DFT results

r2SCAN predicts that CsZn4SbO7 in P63mc has an in-plane electron effective mass m*_ab of 0.22 m_e and a m_e* along c of 0.21 m_e. r2SCAN+rVV10 predicts that trigonal KSrBiCl6 in P-31c, #163 has an in-plane electron effective mass m*_ab of 3.7 m_e and a m_e* along c of 8.5 m_e. r2SCAN+rVV10 predicts that Rb5AgO2S in P4/mmm has an in-plane electron effective mass m*_ab of 1.1 m_e and a m_e* along c of 1.6 m_e. r2SCAN+rVV10 predicts that monoclinic C5H3N3OS in C2/c, #15 has an electron effective mass along a direction 10° from [10−1] of 1.3 m_e, an effective mass of electrons along the crystallographic b axis of 1.8 m_e and an electron eff. mass (25° off the (100) normal) of 3.2 m_e. r2SCAN predicts that rhombohedral Sc7Cl12 in R3, #146 has an in-plane electron effective mass m*_ab of 8.2 m_e and a m_e* along c of 11 m_e. r2SCAN gives tetragonal K2RaNb2O7 in I4/mmm, #139 an in-plane electron effective mass m*_ab of 0.33 m_e. r2SCAN+rVV10 predicts that trigonal Tl2SnAs2S6 in P-3, #147 has an in-plane electron effective mass m*_ab of 0.33 m_e and a m_e* along c of 0.59 m_e. r2SCAN predicts that monoclinic CaLaGa3O7 in P2_1, #4 has an electron eff. mass (15° off the (100) normal) of 0.43 m_e and an electron effective mass perpendicular to that direction of 0.42 m_e. r2SCAN+U gives orthorhombic AgCo(SeO3)2 in Pna2_1, #33 a m_e* along c of 0.96 m_e, an electron effective mass along a of 1.0 m_e and an effective mass of electrons along the crystallographic b axis of 1.2 m_e. r2SCAN+rVV10 gives triclinic C28H29ClCuN3O4 in P1, #1 an electron effective mass along a direction 2° from [1−10] of 2.2 m_e and an electron effective mass along a direction 11° from [110] of 24 m_e. r2SCAN+rVV10 predicts that BNH2F2 in Cmc21 has an electron effective mass along a of 0.54 m_e, an effective mass of electrons along the crystallographic b axis of 0.61 m_e and a m_e* along c of 0.73 m_e. r2SCAN predicts that tetragonal sodium zinc pyrophosphate in P4_2/mnm, #136 has an in-plane electron effective mass m*_ab of 0.46 m_e and a m_e* along c of 0.60 m_e. r2SCAN+rVV10 gives monoclinic C3H4N2OS in P2_1/c, #14 an electron effective mass m_e* at 3° from the (001) normal of 1.2 m_e, an effective mass of electrons along the crystallographic b axis of 5.6 m_e and an electron mass 3° off the a-axis of 9.1 m_e. r2SCAN predicts that hexagonal Ca3(BO3)P in P6_3/mmc, #194 has an in-plane electron effective mass m*_ab of 0.76 m_e and a m_e* along c of 2.3 m_e. r2SCAN+U gives Ba4MgU3O12 in C2/m an electron effective mass along a of 2.5 m_e and an effective mass of electrons along the crystallographic b axis of 2.6 m_e. r2SCAN+rVV10 predicts that orthorhombic SrCuScTe3 in Cmcm, #63 has an electron effective mass along a of 0.34 m_e, an effective mass of electrons along the crystallographic b axis of 1.1 m_e and a m_e* along c of 1.3 m_e.